r2SCAN+rVV10 run on AsH₃ on Ge(100)-(2×1) bearing an OH–H pair on every dimer in the same-side (non-alternating) arrangement along the row, undissociated, 0.78 molecules/nm² finished: shortest nonbonded distance from adsorbate As to surface H = 2.57 Å, largest change in As-H bond length on adsorption = -0.008 Å